Calculations on Cr2GaB in P63/mmc with r2SCAN meta-GGA yield a net magnetic moment of 0.00 μB/atom.

Calculations on CoNi2Be3 in P-3m1 with r²SCAN+rVV10 yield a net magnetic moment of 0.00 μB/atom.

With r2SCAN meta-GGA, we obtain for InMo3Se6 in P-62m a net magnetic moment of 0.00 μB/atom.

With r²SCAN+rVV10, we obtain for Li2Sr5Ca10Si4S18 in P3m1 a net magnetic moment of 0.00 μB/atom.